crystal & space group & functional & bulk modulus K [GPa] \\
\hline
SnZnSeTe & P6$_{3}$mc, No. 186 & rVV10 & 27 \\
PdAuCoSn2 & P3m1 & PBEsol & 135 \\
PbSnSeTe & R3m, No. 160 & PBEsol & 50 \\
Al$_{2}$Se$_{2}$Te & I4$_{1}$md, No. 109 & PET-OMAD-S (machine-learned potential) & 24 \\
CdZnIn$_{4}$O$_{8}$ & F$\bar{4}$3m, No. 216 & PBEsol & 144 \\
K$_{2}$Pb$_{2}$Se$_{3}$ & C2/m, No. 12 & PET-OMat-S (machine-learned potential) & 16 \\
KLiCdO2 & P3m1 & MACE-MPA-0 (machine-learned potential) & 51 \\
K$_{2}$CdGeO$_{4}$ & I$\bar{4}$, No. 82 & PBEsol & 50 \\
ReMoS3Te & P3m1 & HSE06+D3(BJ) & 76 \\
Ba$_{2}$Ru$_{4}$Ge$_{2}$AsP & Amm2, No. 38 & PBEsol & 77 \\
SrLi6F8 & R-3 & PBEsol & 58 \\
Sr$_{2}$ZnPAs & Cmc2$_{1}$, No. 36 & PBEsol & 50 \\
Ca$_{4}$TaNbN$_{6}$ & C2, No. 5 & HISS & 132 \\
Cu$_{2}$Al$_{2}$Se$_{3}$Te & C2, No. 5 & PBEsol & 69 \\
Nb$_{3}$W$_{3}$AlSn & R3, No. 146 & HSE06 & 219 \\
Li3TaSe3S & Cm & PBEsol & 27 \\
Mg$_{4}$S$_{2}$SeTe & R3m, No. 160 & PBEsol & 48 \\
SrPtAl$_{2}$ & R$\bar{3}$m, No. 166 & PBEsol & 66 \\
Ca$_{2}$MgSi$_{3}$ & R$\bar{3}$m, No. 166 & PET-MAD-S 1.6 (machine-learned potential) & 57 \\
CdPtH$_{6}$ & R$\bar{3}$, No. 148 & PBEsol & 32 \\
SrPdZn$_{2}$In & Imm2, No. 44 & PBEsol & 62 \\
Sr$_{2}$AlO$_{4}$ & I4/mmm, No. 139 & HSE06 & 119 \\
Ca$_{2}$SnS$_{3}$ & Immm, No. 71 & PBEsol & 61 \\
Ti$_{3}$TaGe$_{2}$ & P$\bar{3}$m1, No. 164 & PET-MAD-S 1.6 (machine-learned potential) & 140 \\
In3GaSb4 & P-43m & PBEsol & 45 \\
Hf3Se2S3Te & P1 & PET-OMat-S+D3(BJ) (machine-learned potential) & 33 \\
VCr$_{2}$Rh$_{9}$ & P$\bar{3}$m1, No. 164 & PET-OMat-S (machine-learned potential) & 226 \\
KSbTe2 & R-3m & PET-OMat-S (machine-learned potential) & 26 \\
CaCdSe$_{2}$ & R$\bar{3}$m, No. 166 & PBEsol & 61 \\
AlIn$_{2}$Se$_{2}$S$_{2}$ & C2/m, No. 12 & HSE06 & 53 \\
Fe7Ni & R-3m & EAM (force field) & 165 \\
NaGeO$_{6}$I & P312, No. 149 & SevenNet-0 (machine-learned potential) & 61 \\